Calculated properties

Q: What does DFT (r2SCAN) give for the tungsten molybdenum osmium boride WMoOsB (Cmc21, orthorhombic)?
A: The calculated VBM–CBM gap is 0.0 eV.

Q: What does hybrid DFT (HSE06) give for Na23In(CN2)12 (Cm, monoclinic)?
A: The calculated VBM–CBM gap is 3.7 eV.